1. Cr-Rh compound CrRh₂, (010) surface slab, about 14 Å thick ({10-10} on the underlying hexagonal axes), with Ir for the outermost Rh: DFT-PBEsol near-Fermi-level density of states (DOS, window half-width ≈ 0.2 eV) 1.257 states/eV per atom
2. hafnium cobalt boride (Hf₂Co₆B) (Fm3̄m): N12 near-Fermi-level density of states (DOS, window half-width ≈ 0.2 eV) 0.701 states/eV per atom, spin polarisation in the vicinity of the Fermi level -16.87 %, maximum local spin moment 0.490 Bohr magnetons